Simulation summary

crystal	space group	method	result
Nb₃ScMg₄N₈	R-3m	r²SCAN	elastic constant (C11) 471 GPa; elastic constant (C12) 109 GPa; elastic constant (C13) 86.3 GPa; elastic constant (C33) 411 GPa; elastic constant (C44) 122 GPa; elastic constant (C14) 11.5 GPa
LaZr4N6	Cmcm	r²SCAN	nearest neighbours (Zr–N) 2.07 Å; nearest neighbours (La–N) 2.46 Å
PbCsI₂F	P4/mmm	r2SCAN+rVV10	energy above hull 82 meV/atom; cohesive energy 3.19 eV/atom; density 5.22 g/cm³; formation energy with spin-orbit coupling -1.592 eV/atom
Au₄Sr₂Ge₃Sb	P-4m2	r²SCAN	plasma frequency 4.34 eV; rms Fermi velocity 6.64 ×10⁵ m/s; resistivity times mean free path 18.5 ×10⁻¹⁶ Ω m²; lowest plasma frequency 3.86 eV; highest plasma frequency 4.56 eV; resistivity times mean free path along best axis 16.5 ×10⁻¹⁶ Ω m²
Sn₂GaRh₄Y	R-3m	r²SCAN	absorption of a small sphere in water (400 to 700 nm) 17 μm²/μm³; absorption of a small sphere in water (700 to 1350 nm) 6.3 μm²/μm³
PtNiSe₄	P2/m	r2SCAN+rVV10	elastic constant (C11) 41.5 GPa; elastic constant (C12) 33.8 GPa; elastic constant (C13) 32.5 GPa; elastic constant (C22) 174 GPa; elastic constant (C23) 59.6 GPa; elastic constant (C33) 179 GPa
RuFeTe₄	P2/m	r²SCAN	mean electron mass 1.40 electron masses
CuFeAlS4	P4122	r²SCAN	band centre from the Fermi level (filled shells, S 3p) -3.82 eV
VTi₁₅O₂₄	P1	r2SCAN+U	electron mass (at 4° from a) 7.8 m_e; electron mass (at 4° from [01−1]) 29 m_e
BaIn2Sn2	I4/mmm	r²SCAN	colour CIELAB (L*) 81; colour CIELAB (a*) 1; colour CIELAB (b*) -2; colour CIELAB (C*) 3
Na2Ni3F8	C2/m	r2SCAN+U	electron mass (along b) 13 m_e; electron mass (along c) 13 m_e
PuK₂RbF₆	P2₁/c	r²SCAN	volume 20.5 Å³ per atom
C₄₀H₁₈F₁₀O₈	P-1	r2SCAN+rVV10	energy above hull 422 meV/atom; cohesive energy 5.34 eV/atom; density 1.70 g/cm³
Ca2Ag4Zn3In	P-4m2	r²SCAN	energy of formation -0.21 eV per atom
GaCoNiO₄	P4₁22	r2SCAN+U	elastic constant (C11) 351 GPa; elastic constant (C12) 124 GPa; elastic constant (C13) 161 GPa; elastic constant (C33) 293 GPa; elastic constant (C44) 111 GPa; elastic constant (C66) 75.5 GPa
ZnAg₃Na₂	R-3m	r²SCAN	mean Bader charge (Na) 0.79 e; mean Bader charge (Ag) -0.51 e; mean Bader charge (Zn) -0.05 e